DFT results

We ran HSE06 on r2SCAN geometries on an O atom (bonded to 1 In and 2 Zn; 2.94 Å from the defect) at an O vacancy holding one H (charge -1; as H on metal; the missing O was bonded to 1 Ga and 2 Zn; nearest metals Ga at 1.6 Å, Zn at 1.7 Å, Zn at 2.3 Å, Zn at 3.1 Å and Zn at 3.2 Å) in amorphous mixed oxide of indium, gallium and zinc in the atomic proportions 1:1:4 (remark: such values missed their lab check; a learned potential made the glass; metals trap two of the electrons, and in HSE06 such forms are almost never as stable as charge +1) and found that its quadrupole coupling C_Q of ¹⁷O is 4.81 MHz. When a N–H defect pair (N<sub>O</sub>–H<sub>i</sub>) in A-type La<sub>2</sub>O<sub>3</sub> (charge -1, spin 1/2, on the O site with 6 La at a mean 2.73 Å, about C3v symmetry, nucleus: La with 7 O at 2.36 to 2.82 Å, 4.23 Å from the atom with the most spin, mean of 3 alike) is calculated with r2SCAN on HSE06 geometries (remark: this charge is never the stable one), the net spin on the atom (in its Voronoi cell) is 0.043 electrons. We ran DFT-r2SCAN on an O atom (bonded to 3 Ga; 3.30 Å from the defect) at interstitial H (charge +1; as a hydroxyl; nearest metals Ga at 2.3 Å, Ga at 2.4 Å, Ga at 2.6 Å, Zn at 2.6 Å and Ga at 3.1 Å) in gallium zinc oxide (amorphous, 5 Ga per 1 Zn) (remark: not checked against measurements; a learned potential made the glass; without the cell's charged background, about 0.2 eV higher per unit of positive charge; with the core hole its sign may differ) and found that its initial-state O 1s binding-energy shift (relative to its element's mean in the defect-free film) is 0.48 eV and its initial-state O 1s binding-energy shift (relative to the same atom without the defect) is 0.03 eV. We ran DFT-r2SCAN on an O atom (bonded to 2 In, 1 Ga and 1 Zn; 4.00 Å from the defect) at interstitial H (charge -1; as a hydroxyl; nearest metals Ga at 2.4 Å, Ga at 2.7 Å, Ga at 2.7 Å, Zn at 2.7 Å and Zn at 2.7 Å) in amorphous mixed oxide of indium, gallium and zinc in the atomic proportions 1:3:2 (remark: not checked against measurements; a learned potential made the glass; metals trap two of the electrons, and in HSE06 such forms are almost never as stable as charge +1; includes a lasting rearrangement of the glass; without the cell's charged background, about 0.2 eV higher per unit of positive charge; with the core hole its sign may differ) and found that its initial-state O 1s binding-energy shift (relative to its element's mean in the defect-free film) is 0.30 eV and its initial-state O 1s binding-energy shift (relative to the same atom without the defect) is 0.07 eV. We ran r2SCAN on HSE06 geometries on Ga on Mg's site next to Ti on Mg's site in MgO (Fm-3m) (charge -1, spin 1, about C2v symmetry, nucleus: Ti with 6 O at 2.16 to 2.28 Å, part of the defect and with the most spin) (remark: transition-metal guests' couplings missed their lab check; much of the isotropic part may be the PAW potential's error; the orbital term is left out, and may be large; in a test radical the isotropic part was over 25% off the all-electron value) and found that its isotropic ⁴⁷Ti hyperfine coupling a is 17.3 MHz. When the aqueous conversion of [Hf(C6H8N3O2)(OH)3(H2O)] (capped octahedral, singlet, ligand bound by 1 amine N, 1 carboxyl O and 1 ring N, protonated at ring N) to [Hf(C6H8N3O2)(OH)3] (octahedral, singlet, ligand bound by 1 amine N, 1 carboxyl O and 1 ring N, protonated at ring N) (balanced by liquid water; ligand, in any protonation state: L-histidinate) is calculated with PBE0-D3(BJ)/SMD//B3LYP-D4 with no outer waters (remark: not checked against measurements), the standard Gibbs energy change at 25 °C is -24.8 kJ/mol. We ran RPBE on rescaled r2SCAN geometries on cleavage fracture on a (100) plane decorated with Te_Mo substitutional defects in cubic Mo (Im-3m, no. 229) (2.52 Te per nm² or 1 per 4 primitive cells of the plane, neutral cell, cut between atomic planes 1.58 Å apart) (remark: the same calculation in r2SCAN missed its lab check; may be of another magnetic state) and found that its change in the relaxed work of separation per Te atom (its segregation energy from the crystal to the new surface, negative if it embrittles) is -3.43 eV and its relative change in the relaxed work of separation (from the pure crystal's) is -22.9 %. We ran HSE06 on r2SCAN geometries on an O atom (bonded to 1 In, 1 Ga and 1 Zn; 2.73 Å from the defect) at an O vacancy with one H 2.1 Å away (charge -1; as H on metal; the missing O was bonded to 3 In; the metals nearest to the vacant site are In at 1.8 Å, In at 2.1 Å, In at 2.5 Å, In at 3.7 Å and In at 3.7 Å) in amorphous In-Ga-Zn oxide (In:Ga:Zn = 3:1:2) (remark: such values missed their lab check; a learned potential made the glass; the structure isn't a minimum in HSE06; it may ionize in a larger cell; metals trap two of the electrons, and in HSE06 such forms are almost never as stable as charge +1; the sign means little, as η is near 1) and found that its quadrupole coupling C_Q of ¹⁷O is 4.71 MHz. When the etch step (*Si)SiCl3 + *Ge-Cl → *Si-*Ge + SiCl4(g), where the two that stay were already bonded before the step (SiCl4 leaving, with a neighbour's Cl; once the site has reacted with 2 HCl) on Si0.5Ge0.5(100)-(2×1), with one Cl on each dimer atom (at the Si that starts bonded to Cl at 2.04, Cl at 2.04, Cl at 2.04 and Si at 2.38 Å, whose 2.38 Å bond breaks, 1.22 nm² cell) is calculated with r2SCAN+rVV10 (remark: this method missed its lab check on barriers; includes the strain of a crowded layer; may include the relief of strain in an etched pit; one random arrangement of the alloy), the reverse barrier (from the adsorbed products) is 0.82 eV. When the gas-phase abstraction Ru(dmbd)(CO)3 + Br → Ru(CH3C(CH2)C(CH2)CH2)(CO)3 + HBr (dmbd: 2,3-dimethylbutadiene) is calculated with PW6B95-D3(BJ)//ωB97X-D3(BJ) (remark: the same calculation in ωB97M-V missed its lab check on transition metals' reaction enthalpies), the reaction enthalpy at 298 K is 20.8 kJ/mol. We ran r2SCAN+rVV10 with HSE06 band edges on a Te-on-Se substitution (TeSe) in γ-InSe (R3m, no. 160) (on the 3a site with 3 In neighbours at a mean 2.65 Å) and found that its only stable charge is 0.00 e. We ran DFT-r2SCAN on an O atom (bonded to 2 Ga and 1 Zn at 1.84 to 1.99 Å) (the lower in coupling of 2 such) in amorphous Ga-Zn oxide (Ga:Zn = 2:1) (defect-free, quenched sample 4) (remark: such values missed their lab check; a learned potential made the glass) and found that its quadrupole coupling C_Q of ¹⁷O is 4.19 MHz and its field-gradient asymmetry η is 0.67.